Simulation summary

orthorhombic PuCs2Cl5 in Pnma, orthorhombic by r2SCAN+U => electrons per atom (filled shells, Cs 5p) 6.0, band centre from the valence band top (filled shells, Cs 5p) -7.65 eV, electrons per atom (filled shells, Pu 6d) 1.8, electrons per atom (filled shells, Pu 5f) 5.2, band centre from the valence band top (filled shells, Pu 5f) -0.54 eV, electrons per atom (filled shells, Cl 3p) 5.5
tetragonal EuCs2Br2Cl2 in I4/mmm, tetragonal by r2SCAN+rVV10 => effective density of valence states at 300 K 1e+21 per cm³, distance to the next valence band of its spin 0.00 eV
triclinic SnAg2BaTe3Se in P1, triclinic by r2SCAN+rVV10 => distance to the next valence band 0.93 eV
rhombohedral Cu4HfSc3 in R-3m, rhombohedral by r2SCAN => unscreened plasma energy of free electrons 4.49 eV, least unscreened plasma energy over polarisations 4.35 eV, lowest plasmon 13.33 eV, plasmonic quality −ε1/ε2 at 633 nm 0.19, sunlight absorbed by an opaque piece 43 %, daylight through a 10 nm film 46 %